{"formula": "KLaNb2O6", "sg": "P4/mmm", "xc": "GGA-PBE", "E_f [eV/atom]": -2.74}
{"formula": "C3 Ge1 Si3 Sn1", "sg": "P3m1", "xc": "PBEsol+D3", "N(E) within ~0.2 eV of E_F [states/eV per atom]": 0.156}